First-principles data

Within r²SCAN, trirutile Ta$_{2}$VO$_{6}$ (remark: not the ground state) is found to have a calculated largest gap near E$_{F}$ of 0.320 eV and a calculated HOMO-LUMO energy gap ΔE$_{HL}$ of 0.320 eV.

Substitutional Bi on the In site ($\mathrm{Bi_{In}}$) in monoclinic Sc$_{3}$In$_{2}$Te$_{6}$ in C2/m, #12 (on 1 of 6 sublattice sites) was studied in LDA, where its density of states within about 0.4 eV of the Fermi energy equals 0.175 states/eV per atom.

monoclinic Ag$_{2}$CdSiSSe$_{3}$ in Cm, #8 was studied in HSE06, where its min. internuclear distance equals 2.140 angstrom.

Substitutional Cu on the Pd site ($\mathrm{Cu_{Pd}}$) (site 3 of 3) in tetragonal Fe$_{6}$CoPd$_{3}$Ni$_{2}$ in P4mm, #99 (Cu doping level: 8.33%) was studied in vdW-DF2, where its density of states within about 0.4 eV of the Fermi energy equals 0.952 states/eV per atom, its spin polarization ratio near the Fermi energy equals -58.72 %, its M$_{tot}$ per cell equals 80.38 μ_B and its largest local magnetic moment (spin contribution) equals 2.789 μ_B.

A (110)-oriented surface of cubic ZrAuZn$_{2}$ in Fm$\bar{3}$m, #225 (4.5-Å-thick slab) was studied in optB88-vdW (remark: doubtful), where its density of states within about 0.2 eV of the Fermi energy equals 0.730 states/eV per atom.

monoclinic Nb$_{6}$AsPS$_{12}$ in Pm, #6 was studied in r²SCAN, where its density of states within about 0.4 eV of the Fermi energy equals 0.422 states/eV per atom.

Within HSE06, the (10-10) surface of CsMnBr3 in P63/mmc (13.1 Å film) (remark: not the ground state) is found to have a largest local magnetic moment (spin contribution) of 4.650 μ_B.

Within r²SCAN+SOC, substitutional Nb on the Ta site ($\mathrm{Nb_{Ta}}$) in tetragonal MgTaNi$_{2}$ in P4/mmm, #123 (on 1 of 8 sublattice sites) (remark: doubtful: it includes the strain energy of another functional's geometry) is found to have a substitution energy of 0.26 eV.